First-principles data

Compound  Space group  Method  Remark  Result
CFe$_{2}$Ge$_{2}$Sc$_{2}$  C2/m  r2SCAN meta-GGA  -  elastic modulus c$_{11}$ 225 GPa; elastic modulus c$_{12}$ 96.5 GPa; elastic modulus c$_{13}$ 49.5 GPa; elastic modulus c$_{22}$ 175 GPa; elastic modulus c$_{23}$ 106 GPa; elastic modulus c$_{33}$ 200 GPa
BiLi$_{4}$Se$_{8}$Y$_{3}$  R-3m  r²SCAN with spin–orbit coupling  -  spin splitting ΔE$_{VB}$ 0.00 meV; valence-band spin-splitting constant 0.00 eV Å; magnitude of the conduction-band spin splitting 0.00 meV; k-linear conduction-band spin-splitting coefficient 0.00 eV Å
C$_{34}$H$_{32}$N$_{2}$S$_{2}$  P-1  r2SCAN meta-GGA  -  band gap E$_{g}$ neglecting spin-orbit coupling (r2SCAN) 1.93 eV
Li$_{2}$O$_{3}$Pb$_{2}$  P2$_{1}$/c  r²SCAN+rVV10  -  in-plane electron effective mass 0.60 m_0; electron DOS effective mass 1.3 m_0; 300 K effective density of conduction-band states N$_{C}$ 3.5e+19 per cm³; energy distance from the lowest conduction band to the next 0.00 eV; valence-band hole effective mass 2.1 m_0; in-plane hole mass 4.0 m_0
C16H13Br2ClN2O3  P21  r²SCAN+rVV10  -  volume 11.3 Å^3/atom
Ba$_{2}$IrSn$_{4}$Zn$_{3}$  P-4m2  r2SCAN meta-GGA  -  principal component of the electric field gradient at the barium site -2.16 ×10²¹ V/m²; EFG asymmetry (Ba) 0.96; size of the Ba NMR quadrupolar coupling C$_{Q}$ 12.3 MHz; frequency of the uppermost Ba NQR line 7.05 MHz
Lu$_{6}$Mn$_{23}$  Fm-3m  r2SCAN meta-GGA  -  mean atoms-in-molecules (AIM) charge on Lu 1.27 e; mean atoms-in-molecules (AIM) charge on Mn -0.33 e
Zr2Ru3Sb2  R3m  r2SCAN meta-GGA  -  electron DOS effective mass 10 m_0; 300 K effective density of conduction-band states N$_{C}$ 8e+20 per cm³; energy distance from the lowest conduction band to the next 0.00 eV; valence-band hole effective mass 0.44 m_0; m*$_{DOS}$,h 0.92 m_0; effective DOS N$_{v}$ (T = 300 K) 2.2e+19 per cm³
AgHgSbSe$_{2}$  P2$_{1}$/m  r2SCAN meta-GGA  -  band gap E$_{g}$ neglecting spin-orbit coupling (r2SCAN) 0.29 eV
BaAgZn2  R3m  r2SCAN meta-GGA  -  interband imaginary permittivity ε″ at 0.5 eV 56; interband imaginary permittivity ε″ at 0.75 eV 38; interband imaginary permittivity ε″ at 1 eV 17; interband imaginary permittivity ε″ at 1.25 eV 18; interband imaginary permittivity ε″ at 1.5 eV 18; interband imaginary permittivity ε″ at 2 eV 7.7
Ba$_{2}$RhZn$_{2}$  C2/m  r2SCAN meta-GGA  -  mean Bader atomic volume of barium 30.8 Å³; mean Bader atomic volume of rhodium 29.9 Å³; mean Bader atomic volume of zinc 28.3 Å³
Ba3Pt4Zn4  I-43m  r2SCAN meta-GGA  -  λ at the reflectance dip 720 nm; R$_{min}$ at the reflectivity dip 40 %
CsCdMoF6  Imma  r²SCAN+U  -  average molybdenum spin moment with its induced spin polarisation included 3 Bohr magnetons
AsLaNRh  P4/nmm  r2SCAN meta-GGA  -  E$_{form}$ -1.08 eV/atom
Ge$_{2}$Ni$_{4}$Sc$_{3}$Si$_{2}$  Immm  r2SCAN meta-GGA  -  Ni–Si nearest-neighbor distance 2.34 Å; Ni–Ge nearest-neighbor distance 2.42 Å; Sc–Si nearest-neighbor distance 2.74 Å; Sc–Ge nearest-neighbor distance 2.75 Å
AgPtSr$_{2}$  Amm2  r2SCAN meta-GGA  -  E$_{form}$ -0.60 eV/atom
AlHSSe  Cm  r²SCAN+rVV10  -  principal component of the electric field gradient at the aluminum site -2.73 ×10²¹ V/m²; EFG asymmetry (Al) 0.17; size of the Al NMR quadrupolar coupling C$_{Q}$ 9.69 MHz; frequency of the uppermost Al NQR line 2.89 MHz; principal component of the electric field gradient at the hydrogen site 2.04 ×10²¹ V/m²; EFG asymmetry (H) 0.09
Ir(SH)Se  P3m1  r²SCAN+rVV10  -  H–S nearest-neighbor distance 1.36 Å; Ir–S nearest-neighbor distance 2.36 Å; Ir–Se nearest-neighbor distance 2.51 Å
C$_{2}$CsLaO$_{6}$  C2/c  r2SCAN meta-GGA  -  electron effective mass perpendicular to the bc plane 1.6 m_0; electron effective mass along b 3.6 m_0; effective electron mass in the c direction 5.2 m_0
PuRbSe$_{3}$Sn  P2$_{1}$/m  HSE06 hybrid DFT  -  calculated band-gap energy 1.48 eV
AsSb$_{3}$Sc$_{6}$Se$_{2}$  C2/m  r2SCAN meta-GGA  -  plasma energy ħω_p 3.69 eV; root-mean-square Fermi velocity 5.82 ×10⁵ m/s; ρ$_{0}$ × λ 21.3 ×10⁻¹⁶ Ω m²; plasma frequency along the direction where it is lowest 3.54 eV; highest plasma frequency ω$_{p}$ in any direction 3.77 eV; ρ × λ (best axis) 20.4 ×10⁻¹⁶ Ω m²
Ac$_{2}$LiO$_{6}$Pd  P2$_{1}$/c  r2SCAN meta-GGA  -  plasma energy ħω_p 1.07 eV; root-mean-square Fermi velocity 0.90 ×10⁵ m/s; ρ$_{0}$ × λ 42.2 ×10⁻¹⁶ Ω m²; plasma frequency along the direction where it is lowest 0.94 eV; highest plasma frequency ω$_{p}$ in any direction 1.14 eV; ρ × λ (best axis) 37.3 ×10⁻¹⁶ Ω m²
CsCuO$_{8}$Tc$_{2}$  P-3  r2SCAN meta-GGA  -  volume 17.6 Å^3/atom
F$_{4}$KMoNaO$_{2}$  P4/nmm  r2SCAN meta-GGA  -  size of the Na NMR quadrupolar coupling C$_{Q}$ 2.69 MHz; frequency of the uppermost Na NQR line 1.34 MHz; principal component of the electric field gradient at the molybdenum site -51.2 ×10²¹ V/m²; EFG asymmetry (Mo) 0.00; size of the Mo NMR quadrupolar coupling C$_{Q}$ 27.2 MHz; frequency of the uppermost Mo NQR line 8.17 MHz
Y2Ni3Ga  P63/mmc  r2SCAN meta-GGA  -  resistivity–mean free path product along the worst axis 22.4 ×10⁻¹⁶ Ω m²
Au$_{2}$InNi$_{2}$  Imma  r2SCAN meta-GGA  -  bare Drude plasma energy 4.94 eV; unscreened plasma energy (minimum over polarisation directions) 4.44 eV; plasmonic FOM (−Re ε/Im ε) at 633 nm 0.24; solar-weighted absorptance of an optically thick sample 37 %; daylight transmission at 10 nm thickness 28 %; energy width ΔE of the hyperbolic window 0.00 eV
ScNb4C4  I4/m  r2SCAN meta-GGA  -  density of states at the Fermi level 0.20 per eV per atom
K2Nd2IrO7  R-3c  r²SCAN shifted to the HSE06 gap  4f levels left out  calculated absorption onset energy minus bandgap 0.10 eV; direct absorption edge (α = 10 μm⁻¹) 2.26 eV; absorption coefficient at 589 nm from direct transitions 0.31 per μm; ideal solar conversion efficiency of a 0.5 micron thick PV cell without phonon-assisted absorption 19.1 %
AlFeV$_{6}$  Pm-3  r2SCAN meta-GGA  -  mean atoms-in-molecules (AIM) charge on V 0.29 e; mean atoms-in-molecules (AIM) charge on Fe -1.37 e; mean atoms-in-molecules (AIM) charge on Al -0.38 e
In$_{2}$Ni$_{4}$Y$_{3}$  C2/m  r2SCAN meta-GGA  -  real part of the relative permittivity at 633 nm -2.9; absorptive part ε$_{2}$ of the complex permittivity for 633 nm light 17
NSc$_{3}$Si  P4/mbm  r2SCAN meta-GGA  -  mean Bader atomic volume of scandium 11.4 Å³; mean Bader atomic volume of silicon 33.4 Å³; mean Bader atomic volume of nitrogen 14.1 Å³
Ag$_{2}$F$_{9}$K$_{3}$Ni  P-3m1  r2SCAN meta-GGA  -  average silver spin moment with its induced spin polarisation included 0.78 Bohr magnetons; average nickel spin moment with its induced spin polarisation included 1.57 Bohr magnetons